Calculated properties

rVV10 run on C18H12N4 [#2], at 1 gigapascals (remark: doubtful) finished: hole conductivity effective mass (directional harmonic mean) = 0.607 m_0
r2SCAN run on brownmillerite barium indate, [010] axis strained uniaxially by +2% finished: maximum distance from Ba to its first-shell neighbors = 2.874 Å, average lateral strain = -0.637 %
PET-MAD-S 1.6 (machine-learned potential) run on BaCdPCl [#160] finished: elastic tensor component C11 = 69.06 GPa, elastic tensor component C12 = 19.07 GPa, elastic tensor component C13 = 10.79 GPa, elastic tensor component C33 = 24.76 GPa, elastic tensor component C44 = 1.38 GPa
PBEsol run on Au3Ga [#62] finished: heat of formation = -0.12 eV atom⁻¹